DFT-r2SCAN predicts that P_N at an a-type edge threading dislocation in hexagonal gallium mononitride (GaN) in #186 (Burgers vector 1/3⟨11-20⟩, line along [0001], glide plane (1-100), core structure: 8 ring, one defect per 10.4 Å of line) (remark: this method missed its lab check in Si; the clean core has a lower form, which was corrected for; the core shifts or is rebuilt, so it depends on the defects' spacing) has a dislocation binding energy of the defect with charge 0, positive if attractive of 3.14 eV and a dislocation binding energy of the defect with charge +1, positive if attractive of 3.73 eV. dielectric-dependent r2SCAN hybrid on r2SCAN geometries predicts that interstitial Si at the C core of the Frank partial of vacancy type in SiC in P63mc (4H polytype, Burgers vector 1/4[0001], line along ⟨11-20⟩, fault plane (0001), lowest core structure found, one defect per 12.3 Å of line) (remark: the same calculation in r2SCAN missed its lab check in Si; may include the metastable core's own relaxation) has a defect–dislocation binding energy at midgap E_F, q = +1 at the core and q = +2 in the bulk, positive for attraction of 7.60 eV. dielectric-dependent r2SCAN hybrid on r2SCAN geometries predicts that Ni interstitial at the Ga core of the perfect 60° dislocation in cubic gallium monophosphide (GaP) in #216 (Burgers vector 1/2⟨110⟩, line along ⟨110⟩, glide plane (111), core structure: glide set, with a 5/7 ring and a single period, one defect per 15.4 Å of line) (remark: the same calculation in r2SCAN missed its lab check in Si) has a dislocation binding energy of the defect with charge 0, positive if attractive of 0.70 eV. DFT-r2SCAN predicts that Zn_Si at the extrinsic Frank partial in cubic elemental silicon (Si) in #227 (Burgers vector 1/3⟨111⟩, line along ⟨110⟩, fault plane (111), core structure: 5/7 ring, with every atom fourfold, one defect per 15.4 Å of line) (remark: this method missed its lab check) has a binding energy to the dislocation (positive = attractive) at a Fermi level 0.16 eV above the VBM of 2.09 eV and a binding energy to the dislocation (positive = attractive) at a Fermi level 0.42 eV above the VBM of 1.83 eV.